[r²SCAN] Rb₅RhSO₂ (space group P4/mmm): bulk modulus B0 = 24 GPa
[SevenNet-0 (machine-learned potential)] Ta2Co2AlP (space group I-42d): bulk modulus B0 = 184 GPa
[PET-OMat-S (machine-learned potential)] BaLaSn2O6 (space group P4/mmm): bulk modulus B0 = 130 GPa
[r²SCAN] MnCoPd₂Ni₂ (space group P2/m): bulk modulus B0 = 171 GPa
[SevenNet-0 (machine-learned potential)] AgAsSe (space group P2₁/m) (remark: doubtful: it relaxed to a cell whose proportions differ from the given one's by over 8%): bulk modulus B0 = 46 GPa
[HISS] BaSrPb (space group P4/nmm): bulk modulus B0 = 23 GPa
[PET-OMat-S (machine-learned potential)] CuCoSnTe₄ (space group Imma): bulk modulus B0 = 55 GPa
[HSE06+D3] Sr₂TeBr₂ (space group R3̄m): bulk modulus B0 = 16 GPa
[LDA] MgNi₂Al (space group P4/mmm): bulk modulus B0 = 134 GPa
[EAM (force field)] Zr₂TaCu₃ (space group P4/mmm): bulk modulus B0 = 123 GPa
[PBEsol] Y₂RuZnC (space group P4/mmm): bulk modulus B0 = 119 GPa
[EAM (force field)] Mg₂PtAl (space group P6₃/mmc): bulk modulus B0 = 52 GPa
[HSE06] Nb2Ru (space group P-3m1): bulk modulus B0 = 240 GPa
[PBEsol] HgInSbSe (space group R3m): bulk modulus B0 = 44 GPa
[MACE-MPA-0 (machine-learned potential)] ordered Cs₁.₅Na₁.₅P (space group P3m1): bulk modulus B0 = 12 GPa
[LDA] ordered Cd₀.₅Hg₀.₅Te (space group P4/mmm): bulk modulus B0 = 67 GPa
[PBEsol] Sc4ZnAuAg6 (space group I4mm): bulk modulus B0 = 107 GPa
[SevenNet-0 (machine-learned potential)] V₄SnC₂Se (space group P6̄m2): bulk modulus B0 = 178 GPa
[PET-OMAD-S+D3(BJ) (machine-learned potential)] Ag₂LiSbS₄ (space group I4̄2m): bulk modulus B0 = 48 GPa
[PET-OMAD-S (machine-learned potential)] RuPtP (space group F4̄3m): bulk modulus B0 = 245 GPa
[MACE-MPA-0 (machine-learned potential)] ordered Ca₃Mo₀.₅W₁.₅O₉ (space group R3): bulk modulus B0 = 73 GPa
[PET-OMAD-S (machine-learned potential)] ordered In₀.₆Ga₀.₄As₀.₄Sb₀.₆ (space group Cm): bulk modulus B0 = 48 GPa
[MACE-MPA-0 (machine-learned potential)] Zr₂Fe₂GeSb (space group I4̄2d): bulk modulus B0 = 132 GPa
[PET-OMAD-S (machine-learned potential)] In₅AlP₄Sb₂ (space group Cm): bulk modulus B0 = 56 GPa